First-principles data

Q: What does r2SCAN give for Ti2Ta2AlC3 [R-3m, no. 166]?
A: The E_form is -0.83 eV per atom.

Q: What does r2SCAN give for TiRu4AlGe2 [I4/mmm, no. 139]?
A: The E_form is -0.61 eV per atom.

Q: What does r2SCAN give for Zr2MoAl3 [P4/mmm, no. 123]?
A: The E_form is -0.30 eV per atom.

Task: estimate the r2SCAN+U result for orthorhombic copper metagermanate [Pmma, no. 51].
Answer: E_form -1.46 eV per atom

Task: estimate the r2SCAN+U result for CuZnF5 [P21/c].
Answer: E_form -1.98 eV per atom

Task: estimate the HSEsol result for AgSc23Te12S24 [Pmm2].
Answer: E_form -1.81 eV per atom

Task: estimate the r2SCAN result for Ba12Zr9Mo2O36 [P-3m1, no. 164].
Answer: E_form -3.39 eV per atom

Q: What does HSE06+D3 give for YIrW3Se12 [R3, no. 146]?
A: The E_form is -0.35 eV per atom.

Q: What does optB86b-vdW give for Cs2LiAlAs2 [Pmma, no. 51]?
A: The E_form is -0.56 eV per atom.

Q: What does r2SCAN give for LiMgOF [P4/mmm]?
A: The E_form is -2.76 eV per atom.

Q: What does r2SCAN give for Ag3Cd2Al3 [P3m1, no. 156]?
A: The E_form is 0.02 eV per atom.

Task: estimate the r2SCAN+D4 result for (C16H17ONSe)(C16H17O2N) [P1, no. 1].
Answer: E_form -0.09 eV per atom

Task: estimate the r2SCAN result for BaY3Pt4 [Pmmn].
Answer: E_form -1.19 eV per atom

Q: What does r2SCAN+rVV10 give for CZSiS [C2/m, no. 12]?
A: The E_form is -0.60 eV per atom.

Task: estimate the r2SCAN0 result for Ba7Ca16HgBr48 [Cm].
Answer: E_form -2.37 eV per atom

Task: estimate the r2SCAN+rVV10 result for NaLi5LaSb3 [R3m, no. 160].
Answer: E_form -0.89 eV per atom